Calculated properties

Formula	Case	Functional	Effective coordination number of lutetium	Mean interatomic distance from Lu to its bonded neighbors [Å]	Effective coordination number of zirconium	Mean interatomic distance from Zr to its bonded neighbors [Å]	Effective coordination number of oxygen	Mean interatomic distance from O to its bonded neighbors [Å]
antipolar orthorhombic (Pbca) ZrO2 with Lu on 6.25% of the cation sites and compensating vacancies on 1.56% of the O sites	clamped to the polar phase's (001) plane at +2% biaxial strain, in its own lowest orientation, one quasi-random Zr30Lu2O63 cell	r2SCAN+rVV10	6.4	2.234	6.7	2.159	3.4	2.160